DFT results

PBEsol predicts that hexagonal La1 Pt5 [P6/mmm] (lattice fixed to that of LaZn5) has an average DOS within approximately ±0.2 eV of the Fermi level of 0.725 states/eV per atom, a directionally averaged bare plasma frequency of 5.205 eV, a ħω_p,ab of 4.350 eV, a ħω_p,c of 6.590 eV, a ρ × λ (directional average) of 9.710 10⁻¹⁶ Ω m² and a ρ_0λ within the basal plane of 13.37 10⁻¹⁶ Ω m².